{"compound": "non-crystalline As2Se3", "system": "reaction As-As + HF → As-F + H-As of one molecule with one As-As bond, lowest found in a search over such bonds", "method": "r2SCAN on r2SCAN+rVV10 geometries", "remark": "barely checked against measurements; a learned potential made the glass; probably about 0.2 eV too low, to judge by coupled cluster on molecules", "saddle-point energy (isolated molecule + pristine glass taken as zero) [eV]": 0.89}
{"compound": "non-crystalline GeS2", "system": "reaction S-S + CH3OH → S-OCH3 + H-S of one molecule with one S-S bond, at one 2.06 Å bond picked as typical, with the attacked S bonded to 1 S and 1 Ge, and the leaving S to 2 S at an angle of 107° to the bond", "method": "r2SCAN on r2SCAN+rVV10 geometries", "remark": "barely checked against measurements; a learned potential made the glass; probably about 0.2 eV too low, to judge by coupled cluster on molecules", "saddle-point energy (isolated molecule + pristine glass taken as zero) [eV]": 3.29, "E_act with respect to the molecule's most favorable state next to the bond [eV]": 3.48}